Calculations on an O atom (bonded to 1 In and 2 Ga; 3.73 Å from the defect) at an O vacancy holding one H (charge -1; as H on metal; the missing O was bonded to 1 In and 2 Zn; nearest metals In at 1.7 Å, Zn at 1.8 Å, Zn at 1.9 Å, Zn at 2.5 Å and Zn at 3.2 Å) in InGaZnO₄ (amorphous, low density, 5.24 g/cm³) with LAK on r2SCAN geometries (remark: such values missed their lab check; a learned potential made the glass; metals trap two of the electrons, and in HSE06 such forms are almost never as stable as charge +1) yield a quadrupole coupling C_Q of ¹⁷O of -4.88 MHz.